Calculated properties

| Formula | Case | Method | Remark | Result |
|---|---|---|---|---|
| hydroxylated In₂O₃ (bixbyite) (111), 3.4 bridging OH/nm^2 | reaction OH* + AcOH → OAc* + H2O (surface group's replacement), in-plane supercell area 1.78 nm² | r2SCAN+rVV10 | a more strongly bound state lies off this path | ΔE_ZPE of adsorption, prior to reaction 0.01 eV |
| O-precovered W(110) (0.5 ML, 3-fold hollows, 2×1 overlayer) | reaction WF6 → WF5* + F* (dissociative adsorption), in-plane supercell area 1.13 nm² | r2SCAN+rVV10 | - | ΔE_ZPE of adsorption, prior to reaction -0.02 eV |
| hydroxylated β-Ga₂O₃(010) with 5.8 terminal and 5.8 bridging OH/nm² | reaction O-SnCl3* + H2O → O-SnCl2(OH)* + HCl (co-reactant's ligand exchange; following O-H* + SnCl4 → O-SnCl3* + HCl; the grafted Sn is bonded to one O and two OH of the surface), in-plane supercell area 1.37 nm² | r2SCAN+rVV10 | - | ΔE_ZPE of adsorption, prior to reaction 0.14 eV; ZPE correction to the reaction energy, separated reactants → separated products -0.06 eV |
| bare cubic TaN(100), distorted | etch step O2(g) → 2 O (each on 1 Ta) (O2 breaking its O-O bond), 1.54 nm² cell | r2SCAN+rVV10 | the ideal slab's distortion is peculiar to this cell | zero-point vibrational energy correction to the adsorption energy before reaction 0.07 eV; change in zero-point energy from the separated reactants to the product 0.07 eV |
| hydroxylated α-Al₂O₃(0001) surface with 5.1 nm⁻² terminal and 5.1 nm⁻² bridging OH | reaction O-H* + SiH2Cl2 → O-SiH2Cl* + HCl (first ligand exchange), A_cell = 1.37 nm² | r2SCAN+rVV10 | - | ΔE_ZPE for reactant adsorption before reaction 0.07 eV; ZPE correction to the reaction energy from separated reactants to separated products -0.08 eV |
| bare monoclinic ZrO2(-111) | ligand transfer O* + COF2 → O-COF* + F*, which hands F to a top Zr atom (originally bonded to 6 O), 1.33 nm² cell | r2SCAN+rVV10 | - | zero-point vibrational energy correction to the adsorption energy before reaction 0.06 eV |
| hydroxylated Y₂O₃ (bixbyite) (111), 3.1 bridging OH/nm^2 | reaction O-H* + WF6 → O-WF5* + HF (first ligand exchange), in-plane supercell area 1.94 nm² | r2SCAN+rVV10 | a more strongly bound state lies off this path | ΔE_ZPE of adsorption, prior to reaction 0.06 eV |
| hydroxylated wurtzite ZnO(10-10), with 3.0 terminal OH, 3.0 bridging OH and 3.0 H2O per nm² | reaction O-H* + ZrCp(NMe2)3 → O-Zr(C5H5)(NMe2)2* + HNMe2 (first ligand exchange), 1.34 nm² cell | r2SCAN+rVV10 | - | ΔE_ZPE of adsorption, prior to reaction 0.02 eV; ZPE correction to the reaction energy, separated reactants → separated products 0.03 eV |
| Si(100)-(2×1) slab fully Cl-capped at the dimers, one Cl per dimer atom | etch step Cl(g) → Cl (on its neighbour Si), with none of the surface's bonds parted (the first reaction of Cl• near the C-Si back bond of (*Si)2(*SiCl)CCl; C in place of the reacting Si atom), 1.18 nm² slab cell | r2SCAN+rVV10 | without the halogen atom's spin-orbit coupling | zero-point vibrational energy correction to the adsorption energy before reaction 0.01 eV |
| H/diamond(110) | reaction Cl(g) + H* → HCl(g) (abstraction by a radical) at a surface C atom, in-plane supercell area 1.07 nm² | r2SCAN+rVV10 | the surface has already gained unpaired spins | ΔE_ZPE of adsorption, prior to reaction 0.01 eV |
| hydroxylated anatase TiO2(001), with 4.7 terminal OH per nm² | reaction OH* + MeSO3H → O3SMe* + H2O (surface group's replacement), 1.28 nm² cell | r2SCAN+rVV10 | - | ΔE_ZPE of adsorption, prior to reaction 0.02 eV; ZPE correction to the reaction energy, separated reactants → separated products -0.03 eV |
| clean Ir(111) | reaction CoCp2 → Co(C5H5)* + C5H5* (dissociative adsorption), in-plane supercell area 1.02 nm² | r2SCAN+rVV10 | - | ΔE_ZPE of adsorption, prior to reaction 0.04 eV; zero-point correction to ΔE_rxn, from the separated reactants to the product 0.00 eV |